Simulation summary

Within HSE06 on r2SCAN geometries, an extra Li atom in amorphous Si4O5N2 (charge 0, mean over cells' lowest sites) (remark: not checked against measurements; a learned potential made the glass; charge or spin leaves the guest in some cells) is found to have a solution energy (atomic Li reference) of -2.41 eV.

Within rev-vdW-DF2, the elementary step Cp2ScCl_ads + Al(CH3)3_ads → Cp2Sc_ads + Al(CH3)3Cl_ads on the Al/Sc-terminated (111) facet of Al3Sc (remark: this method puts whole depositions too far uphill; an adsorbate has partly split) is found to have a reaction energy with each species adsorbed separately of 0.40 eV.

An O atom (neighbours Ga at 1.92 Å (which has 4 O), Ga at 2.12 Å (5 O), In at 2.16 Å (5 O), In at 2.22 Å (5 O); 3.6 Å from the defect) at interstitial H (charge -1; as H on metal; nearest metals Zn at 1.7 Å, In at 1.9 Å, Zn at 2.6 Å, Zn at 3.4 Å and Ga at 3.4 Å) in amorphous InGaZnO4 was studied in LAK on r2SCAN geometries (remark: such values missed their lab check; a learned potential made the glass; usually not the lowest form at this charge), where its ¹⁷O NMR quadrupolar coupling parameter C_Q equals 2.87 MHz and its asymmetry parameter η of the electric field gradient tensor equals 0.32.

the reaction HF* → F* + H* on Si-terminated tetragonal MoSi2(112) precovered with 14.5 F per nm² (surface cell area 1.24 nm²) was studied in harmonic transition-state theory on rev-vdW-DF2 (remark: this method missed its lab check on clean surfaces' barriers; the surface itself rearranges; the layer has a lower arrangement that the search missed; the layer rearranges into a higher form than its reference, and a lower one may exist; may include a further rebuilding of the surface), where its 300 °C reverse rate constant per site at unit coverages, log10(k/s⁻¹) equals -3.3.

An F atom (bonded to Si of the surface) of reacted CF (split into C (on Si) and F (on Si)) on uncovered (111) face of CoSi2 with a terminal silicon–cobalt–silicon trilayer (areal coverage of 0.91 per square nanometer) was studied in RPBE ΔSCF on r2SCAN+rVV10 geometries (remark: not checked against measurements; other products may be lower), where its F 1s binding energy shift relative to F bonded to H in gas-phase HF (work function of the adsorbate-free surface added) equals -4.35 eV.

the Si(OSiH3)(OH)2-OSiH3 cluster model of SiO2 at the second transition state of H3PO4-mediated Si–O bond hydrolysis in water (3 further explicit waters, etchant at 1 mol/L, associative path; at this point: 2 H transfers) was studied in B3LYP-D4/C-PCM, where its Si(central)–O(leaving) bond length equals 1.811 Å and its absolute value of the imaginary frequency equals 610 cm⁻¹.

Within rev-vdW-DF2//r2SCAN+rVV10, Mo(CO)6 adsorbed on a full inhibitor layer of butanethiol (bound by BuSH → C4H9S* + ½ H2; 5.9 per nm²) on Mo(110) (clean surface) (1.54 nm² supercell) (remark: not checked against measurements) is found to have a molecular adsorption energy, E(surface + molecule) − E(surface) − E(molecule) of -0.31 eV.

the gas-phase reaction ScCp3 + H2O → ScCp2(OH) + CpH was studied in transition-state theory on ωB97M-V//PBE0-D3(BJ) (remark: not checked against measurements; the reactants first form a complex; the barrier from the reactants' complex may be much higher), where its log10(k′/s⁻¹), with k′ the pseudo-first-order rate constant at 100 Pa co-reactant and 200 °C equals 4.4, its log10(k′/s⁻¹), with k′ the pseudo-first-order rate constant at 100 Pa co-reactant and 300 °C equals 4.2 and its log10(k′/s⁻¹), with k′ the pseudo-first-order rate constant at 100 Pa co-reactant and 400 °C equals 4.0.

Within r2SCAN+rVV10, the reaction N-H* + RuCpEt(CO)2 → N-RuEt(CO)2* + CpH (RuCpEt(CO)2 = dicarbonyl(cyclopentadienyl)(ethyl)ruthenium) at a full inhibitor layer of acetylacetone (enol) (bound by Hacac + NH2* → C5H7O2* + NH3; 3.4 per nm²), less one molecule per cell, on amorphous Si3N4 with 4.3 NH2 and 4.3 NH per nm² (1.16 nm² cell) (remark: not checked against measurements; its edge-sharing tetrahedra may be unusually reactive; one patch of a glass that a learned potential made; the separated products may be too high; the slab has a lower form) is found to have a reaction energy from the separated reactants to the separated products of 1.80 eV.

Lu-doped wurtzite GaN with Lu on 33.3% of cation sites ((0001) film, +3% biaxial strain, one Ga32Lu16N48 SQS) was studied in LDA (remark: not checked against measurements), where its thickness-mode electromechanical coupling coefficient kt² equals 21.2 %.

Within binary-encounter-Bethe (BEB) theory on Hartree-Fock orbitals with an ωB97M-V threshold, gaseous Zn(SMe) (name: (methanethiolato)zinc) (remark: not checked against measurements) is found to have a total ionisation cross section σ_ion for 50 eV electrons of 9.87 Å², a total ionisation cross section σ_ion for 70 eV electrons of 10.0 Å², a total ionisation cross section σ_ion for 100 eV electrons of 9.54 Å², a total ionisation cross section σ_ion for 200 eV electrons of 7.52 Å², a total ionisation cross section σ_ion for 500 eV electrons of 4.57 Å² and a total ionisation cross section σ_ion for 1000 eV electrons of 2.85 Å².

Within rev-vdW-DF2//r2SCAN+rVV10, the reaction O-H* + HfCl4 → O-HfCl3* + HCl on hydroxylated hexagonal La2O3(0001), with 10.0 OH per nm² (1.20 nm² cell) (remark: r2SCAN+rVV10 missed its lab check on barriers; a higher saddle may lie on the way; other bonds change too; the saddle may be that of another motion; the slab has a lower form; the surface has many forms, and lower ones may exist) is found to have an ETS relative to the separated reactants of -2.09 eV.

A surface Ta atom (bonded to 10 Ta, and to 2 C and Ru of the adsorbate; 0.1 Å above the adsorbate-free surface's top heavy atom) beside the adsorbed product of the step Ru(dmbd)(CO)3 → Ru(dmbd)(CO)2* + CO* (dmbd = 2,3-dimethylbutadiene) on bare Ta(110) (coverage 0.81 per nm²) was studied in r2SCAN on r2SCAN+rVV10 geometries (remark: the product may have lower forms), where its ground-state QTAIM charge of Ta equals 0.83 e and its final-state Bader charge of Ta, including the core-hole charge equals 0.09 e.

gaseous Rh(PF3)3⁻ (singlet, anion of: tris(trifluorophosphine)rhodium) was studied in ωB97X-D3(BJ), where its central atom–ligand distance d(Rh–P) equals 2.142 Å and its angle between two Rh–P bonds equals 115 deg.

Within B2GP-PLYP-D3(BJ)//ωB97X-D3(BJ), the gas-phase dissociation SiHMeCl2 → SiHMeCl + Cl (remark: not checked against measurements) is found to have a bond dissociation energy (BDE) at 0 K of 4.77 eV.

gaseous GaHFCl (name: chlorofluorohydridogallium) was studied in ωB97M-V//ωB97X-D3(BJ), where its energy of the relaxed cation relative to the cation at the neutral geometry equals -0.55 eV.

Within PBEsol, trigonal Al3Pt2 (space group No. 164) (remark: not checked against measurements) is found to have a SF, summed over both spins of 17.9 Å⁻², a ⟨vF⟩ of 10.3 ×10⁵ m/s and a density of states at the Fermi level of 0.175 states/(eV atom).

Within ωB97M-V//ωB97X-D3(BJ), gaseous IrCp(CO) (name: carbonyl(cyclopentadienyl)iridium) (remark: not checked against measurements; a ground state's spin is unsure) is found to have a vertical ionisation energy (VIE) of 7.14 eV, an adiabatic ionization energy of 6.87 eV, an EA_v of 1.28 eV and an adiabatic electron affinity (AEA) of 1.53 eV.

The reaction Ru(dmbd)(CO)3 → Ru(CO)3* + dmbd* (Ru(dmbd)(CO)3 = tricarbonyl(2,3-dimethylbutadiene)ruthenium) at a full inhibitor layer of ethanol (bound by EtOH → C2H5O* + ½ H2; 6.7 per nm²), less one molecule per cell, on clean TiN(100) surface (10 Pa gas pressure, 1.78 nm² cell) was studied in transition-state theory on rev-vdW-DF2//r2SCAN+rVV10 (remark: not checked against measurements; a by-product's leaving isn't counted; a structure isn't fully relaxed; from a constrained structure, not a true saddle; its electronic state is in doubt; the product can fall back, so it assumes a further step that takes 1 s; with estimated vibrations), where its log10 of the net rate per site in s⁻¹ at 150 °C, for this reaction in the absence of competing ones equals -34.4, its log10 of the net rate per site in s⁻¹ at 250 °C, for this reaction in the absence of competing ones equals -30.6 and its log10 of the net rate per site in s⁻¹ at 350 °C, for this reaction in the absence of competing ones equals -27.9.

brookite-type TiO2 in which tellurium replaces 1 of the titanium atoms in 8 formula units (cell and ions fully relaxed at 0 GPa, P1) was studied in r2SCAN+rVV10 (remark: not checked against measurements; the brookite cell's phonons weren't tested), where its average Ti–ligand bond length equals 1.950 Å, its ECN of Ti equals 5.8, its average Te–ligand bond length equals 2.064 Å and its ECN of Te equals 5.3.

the gas-phase dissociative ionization e⁻ + La(iPrCp) → La + iPrCp⁺ (rearranged) + 2 e⁻ was studied in PBE0-D3(BJ)//ωB97X-D3(BJ) (remark: not checked against measurements; a ground state's spin is unsure; an atom's spin-orbit lowering may be too small), where its Eth (thermochemical, 0 K) equals 11.02 eV.

Within RPBE on r2SCAN geometries, the intrinsic stacking fault on (111) in a random fcc Ag0.75Zn0.25 alloy (without segregation) (remark: the same calculation in r2SCAN missed its lab check) is found to have a fault energy of 1.9 mJ/m².

A Ta atom (bonded to 5 Cl, and to Ni of the surface) of intact adsorbed TaCl5 on clean NiAl(110) surface (areal coverage of 1.08 per square nanometer) was studied in RPBE ΔSCF on r2SCAN+rVV10 geometries (remark: its lab check passed, but had no case like this; its calibration, in a metal, may not carry over; less sure for a transition metal in a compound), where its Ta 4f7/2 XPS peak position on a Fermi-referenced binding-energy scale calibrated with one measured line equals 24.35 eV.

Within PBEsol on HSE06 geometries, a divacancy (V2) (VSi–VSi) in Si-I (charge -1, spin 1/2, about Cs symmetry, nucleus: Si with 3 Si at 2.36 to 2.40 Å, 3.58 Å from the atom with the most spin, mean of 2 alike) (remark: the ground state is unsure; may not be the lowest state of this charge; another electronic state than HSE06's; may be spin-contaminated; not the lowest state that a search found) is found to have a spin density integrated over the atom's Voronoi cell of 0.135 electrons.

A Ga atom (neighbours O at 1.87, 1.89 and 1.90 Å; H at 1.56 Å; nearest metal Ga at 2.93 Å; 1.56 Å from the defect) at an O vacancy holding two H (charge +2; as one H on metal and a hydroxyl; the missing O was bonded to 1 In, 1 Ga and 2 Zn; nearest metals Ga at 1.7 Å, Zn at 2.1 Å, Zn at 2.3 Å, In at 2.8 Å and Ga at 3.5 Å) in amorphous In-Ga-Zn oxide (In:Ga:Zn = 1:3:2) was studied in HSE06 ΔSCF on r2SCAN geometries (remark: not checked against measurements; a learned potential made the glass; without the cell's charged background, about 0.2 eV higher per unit of positive charge), where its Ga 2p core-level binding energy shift relative to the Ga average in the defect-free film equals 0.79 eV.

Within r2SCAN, Ti replacing Hf in the TiN(111)/m-HfO2(001)/TiN(111) MIM stack (site 2.8 Å from the electrode's outer plane (interface 1), 6 O neighbours, 6.3×10¹³ /cm²) (remark: one site in one model) is found to have a Bader electrons gained by the electrode from the defect of -0.12, a shortest interatomic distance from the Ti atom to a bonded neighbor, O of 1.99 Å and a Q_Bader(Ti) of 1.91 e.

Within HSE06 on r2SCAN geometries, interstitial Al in amorphous SiOCN containing 11% H (q = +3, midgap Fermi level, mean over the most stable site in each supercell) (remark: not checked against measurements; the glass is a bond-switching model; the glass settled further in some cells) is found to have a solution energy (atomic Al reference) of 0.47 eV.

Interstitial H (charge +1; at the interface; nearest its centre are H at 0.0 Å, N at 1.0 Å and O at 1.7 Å) in a stack of Si4O5N2 on Si(001) was studied in PBEsol on HSE06 geometries (remark: atoms' shifts narrowly missed their lab check; one small model of the interface), where its defect-induced N 1s core-level binding-energy shift without final-state effects, for an individual atom 1.0 Å from the defect centre equals 2.05 eV, its defect-induced O 1s core-level binding-energy shift without final-state effects, for an individual atom 1.7 Å from the defect centre equals 0.81 eV, its initial-state Si 2p core-level shift (CLS) in binding energy due to the defect for a single atom at 2.2 Å from its centre (lower in value of 2 inequivalent sites there) equals 0.85 eV, its defect-induced initial-state Si 2p binding-energy shift for one atom 2.2 Å from the defect center (higher-valued of 2 site types at that distance) equals 0.92 eV, its defect-induced Si 2p core-level binding-energy shift without final-state effects, for an individual atom 2.3 Å from the defect centre equals 0.79 eV and its defect-induced Si 2p core-level binding-energy shift without final-state effects, for an individual atom 2.6 Å from the defect centre equals 0.60 eV.

Within r2SCAN+rVV10, wurtzite GaN with Ca on 12.5% of the cation sites and Ti on 12.5% of the cation sites (stress-free, one quasi-random Ga36Ca6Ti6N48 cell) (remark: not checked against measurements) is found to have a piezoelectrically stiffened longitudinal sound velocity along the c axis of 7.33 km/s.

A pair made of a vacant O site and C on the O site (VO–CO) in monoclinic ZrHfO4 (space group No. 7) (polar orthorhombic phase, Hf and Zr in alternate (001) planes, charge +1, spin 1/2, on the O site with 2 Hf and 2 Zr at a mean 2.19 Å and the O site with 2 Hf and 2 Zr at a mean 2.19 Å, about C1 symmetry, nucleus: Zr with 6 O at 2.06 to 2.37 Å and 1 C at 2.45 Å, 2.45 Å from the atom with the most spin) was studied in DD-PBE0 on HSE06 geometries (remark: this charge is never the stable one; the isotropic part lacks core polarization), where its anisotropic component (A∥ − A_iso)/2 of the ⁹¹Zr hyperfine tensor equals -7.92 MHz.

Within RPBE on rescaled rev-vdW-DF2 geometries, the Si-terminated C54-TiSi2(111) surface with one Si atom at 3.1 Å depth replaced by Br (cell edges a₀ < b₀ < c₀) (remark: the same calculation in rev-vdW-DF2 missed its lab check on pure metals; the clean surface is partly reconstructed) is found to have a Br_Si defect formation energy with chemical potentials fixed by gas-phase HBr minus ½ H2 for Br and the elemental solid for Si of 2.81 eV and a segregation energy relative to the equivalent site 4.4 Å below the surface (negative if this site is favored) of -0.01 eV.

a •Si≡O_3 centre near the polar-face 4H-SiC/SiO2 interface (4.6 Å into the amorphous SiO2 from interface 1, the Si face, (0001), of 4H-SiC against SiO2, total charge 0, reaction: Si• + NH3 → Si-NH2 + H) was studied in RPBE (remark: one path at one site in one model; the bonds that change differ from those named; not checked against measurements), where its Ea,rev equals 0.32 eV.